Simulation summary

When the reaction Al(CH2CHCH2)* → Al* + CH2CHCH2* on Al-terminated NiAl(100) is calculated with rev-vdW-DF2 (remark: this method missed its lab check; the saddle has no imaginary mode on a rigid slab; the barrier may be too low, as DFT didn't follow the whole path), the activation barrier from the adsorbed reactant is 0.30 eV. When wurtzite-phase CdSe (P6_3mc) with an Br concentration of 4.9×10²⁰ cm⁻³ (2.78% of the Se sites) (periodically repeated neutral impurity, at the pure host's r2SCAN+rVV10 lattice constants, SOC not included) is calculated with r2SCAN (remark: not checked against measurements), the Fermi level above the conduction band edge is 1.082 eV. We ran HSE06 on the vacancy-titanium pair (Va_O–Ti_Hf) in monoclinic HfO2 (ground-state structure at each charge state q) (remark: not checked against measurements) and found that its relaxation volume (charge 0) is -3.5 Å³. When H_i defect in amorphous In-Ga oxide, cation ratio In:Ga = 1:1 (180-atom supercell, sample 6) is calculated with r2SCAN + transition-state theory (remark: a learned potential made the glass; the activation energy is too high, to judge by measurements), the log10 of the diffusivity's Arrhenius prefactor in cm²/s (charge +1, 100 to 400 °C) is -1.4. We ran PBEsol on interstitial S in cubic Sc2O3 (space group Ia-3) (in the lowest form on its migration path) (remark: a rival form or path lies close; not checked against measurements) and found that its relaxation volume (charge +2, Fermi level at the valence band top) is 15.5 Å³ and its relaxation volume (charge +2, Fermi level at the conduction band bottom) is 17.4 Å³. When the reaction Si-O-H* + Zr(NMe2)4 → Si-O-Zr(NMe2)3* + HNMe2 (next cycle's ligand exchange; following O-H* + SiCl4 → O-SiCl3* + HCl and then O-SiCl3* + H2O → O-SiCl2(OH)* + HCl and then O-SiCl2(OH)* + H2O → O-SiCl(OH)2* + HCl and then O-SiCl(OH)2* + H2O → O-Si(OH)3* + HCl; the grafted Si is bonded to one O of the surface) on (101)-oriented alpha-cristobalite SiO2 with a silanol number of 4.9 OH/nm2 (all single silanols) (1.63 nm² supercell) is calculated with HSE06-D3(BJ)//r2SCAN+rVV10, the calculated gap of the thin slab with its surface states (before the step) is 7.65 eV, the highest occupied level of the slab (before the step, relative to vacuum) is -8.91 eV, the lowest unoccupied level of the slab (before the step, relative to vacuum) is -1.25 eV, the calculated gap of the thin slab with its surface states (after the step, with any gaseous product gone) is 4.58 eV, the highest occupied level of the slab (after the step, with any gaseous product gone, relative to vacuum) is -5.73 eV and the lowest unoccupied level of the slab (after the step, with any gaseous product gone, relative to vacuum) is -1.15 eV. We ran optB88-vdW//rev-vdW-DF2 on an adlayer of CH on Al-terminated D023-ZrAl3(110) (surface cell area 1.47 nm²) (remark: not checked against measurements; the surface itself rearranges) and found that its mean formation energy per adsorbate (10.2 per nm², against CH4(g) and H2(g)) is 1.46 eV. We ran PBEsol ΔSCF on r2SCAN+rVV10 geometries on a surface Ge atom (bonded to H and 3 Ge; 0.4 Å below the adsorbate-free surface's top heavy atom) beside the adsorbed product of the step MeOH → OMe* + H* (MeOH dissociates at a bond to H) on adsorbate-free Ge(100) with buckled Ge-Ge dimers in a p(2×2) arrangement (adsorbed at an areal density of 0.78/nm²) (remark: a 3p hole stands in for the 3d one; the product may have lower forms) and found that its core-level Ge 3d5/2 binding energy (from the vacuum level of the adsorbate-free surface, calibrated to one measured line) is 33.86 eV and its core-level Ge 3d5/2 binding-energy shift (relative to the substrate's own line) is 0.04 eV. When the lanthanum-calcium pair (La_Al–Ca_Al) in corundum (Al2O3) (charge -1, atom: Al with 6 O at 1.78 to 2.04 Å, 3.0 Å from the defect) is calculated with HSE06 ΔSCF on r2SCAN geometries (remark: such values missed their lab check, which had only other elements), the core-level Al 2p binding-energy shift (relative to the perfect crystal) is -0.63 eV. We ran HISS on interstitial O near the interface of amorphous HfO2 on amorphous InGaZn4O7 (0.1 Å into the amorphous InGaZn4O7 from interface 2, bonded to 2 O at charge +2, bonded to 1 Ga + 1 Hf + 1 Zn at charge -2, Fermi level at the VBM of amorphous InGaZn4O7, against O2 molecules) (remark: one site in one model; not checked against measurements) and found that its formation energy (charge +2) is -2.23 eV, its formation energy (charge +1) is -1.41 eV, its formation energy (charge 0) is 0.63 eV and its formation energy (charge -1) is 3.56 eV. We ran HSE06 on near-interface V_O in a Hf0.5Zr0.5O2/SiO2/Si(001) heterostructure (4.6 Å into the amorphous Hf0.5Zr0.5O2 from interface 2, the first interface of SiO2 with Hf0.5Zr0.5O2, at a site bonded to 2 Hf + 1 Zr) (remark: one site in one model; one charge is only metastable; the glass itself may hold the carrier; a nearby site is lower; a lower state of another sort isn't counted; not converged with the cell's size; this method missed its lab check) and found that its transition level above valence band of Si (+1/0) is 1.30 eV, its transition level below conduction band of Si (+1/0) is -0.18 eV, its transition level above valence band of amorphous SiO2 (+1/0) is 4.78 eV, its transition level below conduction band of amorphous SiO2 (+1/0) is 2.69 eV, its transition level above valence band of amorphous Hf0.5Zr0.5O2 (+1/0) is 4.48 eV and its transition level below conduction band of amorphous Hf0.5Zr0.5O2 (+1/0) is 0.83 eV. We ran HSE06 on a vacant O site near the interface of orthorhombic-phase Hf0.5Zr0.5O2(100) on amorphous Al2O3 (0.1 Å into the amorphous Al2O3 from interface 2, at a site bonded to 2 Al + 1 Hf + 1 Zr, Fermi level at the VBM of orthorhombic Hf0.5Zr0.5O2, against O2 molecules) (remark: one site in one model; a broken-symmetry spin state; not checked against measurements) and found that its formation energy (charge -2) is 16.11 eV.